First-principles data

According to hybrid DFT (HSE06), Rh on Al's site in alpha-Al2O3 (R-3c) (charge -1, spin 1/2, about C1 symmetry, nucleus: O with 3 Al at 1.82 to 1.99 Å and 1 Rh at 2.07 Å, 2.07 Å from the atom with the most spin) has an atomic p spin population ρ$_p$ (PAW sphere) of 0.007 electrons.

According to hybrid DFT (HSE06), La on Hf's site next to N on O's site in monoclinic HfO2 (P21/c) (charge -1, spin 1/2, on the O site with 4 Hf at a mean 2.20 Å, about C1 symmetry, nucleus: O with 4 Hf at 2.11 to 2.32 Å, 2.58 Å from the atom with the most spin) (remark: this charge is never the stable one) has an atomic p spin population ρ$_p$ (PAW sphere) of 0.027 electrons.